| compound | theory | remark | adsorption energy relative to the free atom (negative = bound) [eV] |
|---|---|---|---|
| single Sb adatom on the Rh(110) surface | r2SCAN+rVV10 | not checked against measurements; the slab's magnetism may be an artefact | -5.396 |
| single Co adatom on N-covered Cu(100) (θ_N = 0.25 ML) | r2SCAN+rVV10 | this method missed its lab check on metal adatoms; the adatom is metastable, as it's lower once it enters or rearranges the surface; the added element's arrangement is assumed | -3.188 |
| single Pd atom adsorbed on monolayer MoTe2 | DFT-PBEsol | the same calculation in r2SCAN+rVV10 missed its lab check on metal adatoms | -2.951 |
| a single Mg adatom on Si(100)-(2×1), with one Cl on each dimer atom | rev-vdW-DF2 | the same calculation in r2SCAN+rVV10 missed its lab check on metal adatoms; the adatom is metastable, as it's lower once it enters or rearranges the surface | -0.946 |
| single adatom of Co on Ru(0001) with one quarter of its top-layer sites taken by Zr | DFT-PBEsol | the same calculation in r2SCAN+rVV10 missed its lab check on metal adatoms; the added element's arrangement is assumed | -5.236 |
| Ga adatom on single-layer 1T-PtS2 | rev-vdW-DF2 | the same calculation in r2SCAN+rVV10 missed its lab check on metal adatoms | -1.909 |